Computed values

compound & symmetry & case & method & remark & E$_{vac}$ − E$_F$ [eV] \\
\hline
CaAg$_2$In & Fm-3m & (110) facet, t$_{film}$ = 9.8 Å & r2SCAN+D3(BJ)-ATM & doubtful & 3.21 \\
Fe4Co3Pd & I4/mmm & (100) surface, 9.6 Å film & HISS & - & 4.52 \\
Ni$_2$HfSi & Pmma & (001) facet, t$_{film}$ = 12.1 Å & vdW-DF-cx & - & 3.56 \\
Pd$_5$Zn$_4$Al & P4/mmm & (110) facet, t$_{film}$ = 8.6 Å & r²SCAN & - & 4.75 \\
CrRh2 & - & (001) film, about 11 Å thick, with Mo for the outermost Cr & HSE06 & - & 5.04 \\
Ti$_2$Nb & I4/mmm & (001) facet, t$_{film}$ = 13.1 Å & r2SCAN+SOC & - & 3.33 \\
MgZrNi$_2$ & Amm2 & (010) facet, t$_{film}$ = 10.1 Å & TASK & - & 3.34 \\
InVCGe & R3m & sheet, 1 layer & r2SCAN+rVV10 & doubtful & 3.92 \\
Hf$_5$VRu$_4$ & P4/mmm & (110) facet, t$_{film}$ = 9.1 Å & HSE06 & doubtful & 4.31 \\
Pd₂AuTe₆ (112̄0) & P3̄1m & 14.2 Å thin film & HSE06 & - & 4.61 \\
YNi2Ge & P63/mmc & (10-10) surface, 10.5 Å film & HSE06 & - & 3.39 \\
fluorite neptunium dioxide & - & (110) facet, t$_{film}$ = 3.8 Å & PBEsol & doubtful & 3.22 \\
Nb$_5$W$_3$ & P4/mmm & (110) facet, t$_{film}$ = 9.1 Å & r²SCAN & - & 4.58 \\
Ag3Cu & P-6m2 & (11-20) surface, 4.2 Å film & r2SCAN+D4 & doubtful & 4.28 \\
Nb$_2$Ru & P-3m1 & (10-10) facet, t$_{film}$ = 7.8 Å & AM05 & - & 3.52 \\
HfNb$_2$Si$_2$ & P4/mbm & (100) facet, t$_{film}$ = 3.4 Å & vdW-DF-C09 & - & 3.94 \\